Calculated properties

r2SCAN meta-GGA predicts that Ba4P2O (Cmce) has an average volume per atom of 31.9 Å³ per atom. r2SCAN+rVV10 predicts that DySbTe3 (R3m) has an average volume per atom of 33.2 Å³ per atom. r2SCAN meta-GGA predicts that InRhSc4 (F-43m) has an average volume per atom of 21.7 Å³ per atom. HSE06 hybrid DFT gives YKGe2O6 (C2/c) an average volume per atom of 14.5 Å³ per atom. r2SCAN+rVV10 gives Ta3Te2 (I4/mmm) an average volume per atom of 22.3 Å³ per atom. r2SCANh predicts that AlSb3O6 (Cmc21) has an average volume per atom of 15.7 Å³ per atom. r2SCAN meta-GGA predicts that Al23B50 (P-1) has an average volume per atom of 8.6 Å³ per atom. r2SCAN meta-GGA predicts that U2PrO6 (P-3m1) has an average volume per atom of 13.7 Å³ per atom.